First-principles data

wurtzite zinc(II) oxide, Si on the Zn site, charge state +2, free-carrier scattering neglected, defect concentration 1 × 10²⁰ cm⁻³ / HSE06 (partly with r²SCAN force constants) + T-matrix and Boltzmann transport (remark: the same calculation in r2SCAN missed its lab check on dopants that give free carriers) / average inverse relaxation time for phonon-defect scattering at 1.5 THz (mass term only): 0.24 ns⁻¹ / average inverse relaxation time for phonon-defect scattering at 2 THz (mass term only): 0.73 ns⁻¹ / average inverse relaxation time for phonon-defect scattering at 3 THz (mass term only): 5.7 ns⁻¹ / average inverse relaxation time for phonon-defect scattering at 4 THz (mass term only): 19 ns⁻¹